Calculated properties

Ag3Cu (space group R-3m), (11-20) surface, 5.6 Å film / vdW-DF-cx / density of states within about 0.2 eV of the Fermi level 0.355 states/eV per atom
InPt8 (space group #139) / PBEsol / density of states within about 0.2 eV of the Fermi level 0.974 states/eV per atom / shear modulus (Hill average) 74.33 GPa / Young's modulus (Hill average) 203.6 GPa / elastic constant C11 374.9 GPa / elastic constant C12 182.4 GPa / elastic constant C13 225.0 GPa
Nb3C2 (space group #167), (0001) surface, d_slab = 12.5 Å / r2SCAN+SOC / density of states within about 0.2 eV of the Fermi level 0.499 states/eV per atom
Zr3In, (0001) film, about 10 Å thick / HSE06 / density of states within about 0.2 eV of the Fermi level 1.187 states/eV per atom
MgZn2-type Ag2K, (10-10) surface, d_slab = 9.9 Å / r2SCAN+D3(BJ)-ATM / density of states within about 0.2 eV of the Fermi level 0.329 states/eV per atom
Ag4CaP2 (space group #136), (001) surface, d_slab = 10.2 Å / HSE06 / density of states within about 0.2 eV of the Fermi level 0.143 states/eV per atom
Ni2KSb2P2 (space group #71), (100) surface, d_slab = 9.4 Å / PBEsol / density of states within about 0.2 eV of the Fermi level 0.481 states/eV per atom
SnNi2Ti2 (space group #136), (100) surface, d_slab = 10.1 Å / HSE06 / density of states within about 0.2 eV of the Fermi level 0.453 states/eV per atom
Pd2Zn5, (100) film, about 13 Å thick, with Mg for the outermost Zn / GAM / density of states within about 0.2 eV of the Fermi level 0.379 states/eV per atom
Ti2HfC3 (space group #139), (100) surface, d_slab = 9.4 Å / r2SCAN / density of states within about 0.2 eV of the Fermi level 0.297 states/eV per atom
Ag3Pt (space group #221), (311) surface, d_slab = 6.0 Å / HSE03 / density of states within about 0.2 eV of the Fermi level 0.251 states/eV per atom
CoFeLaB2 (space group #119) / HSE06 / density of states within about 0.2 eV of the Fermi level 0.202 states/eV per atom